1. amorphous In-Ga-Zn oxide (In:Ga:Zn = 1:1:4), O atom (bonded to 1 In and 3 Zn; 3.44 Å from the defect) at interstitial H (charge +1; as a hydroxyl; nearest metals Zn at 2.4 Å, Ga at 2.5 Å, Zn at 2.7 Å, Zn at 2.7 Å and Zn at 2.7 Å): LAK on r2SCAN geometries (remark: such values missed their lab check; a learned potential made the glass; includes a lasting rearrangement of the glass) oxygen-17 quadrupolar coupling C_Q 1.99 MHz
2. amorphous In-Ga-Zn oxide (In:Ga:Zn = 2:1:1), O atom (bonded to 2 In and 1 Ga; to 2 In, 1 Ga and 1 Zn without the defect; 3.66 Å from the defect) at an O vacancy (charge 0; the missing O was bonded to 1 In, 1 Ga and 1 Zn; nearest metals Zn at 1.5 Å, Ga at 1.7 Å, In at 2.1 Å, Ga at 2.9 Å and Zn at 3.5 Å): LAK on r2SCAN geometries (remark: such values missed their lab check; a learned potential made the glass) oxygen-17 quadrupolar coupling C_Q 4.37 MHz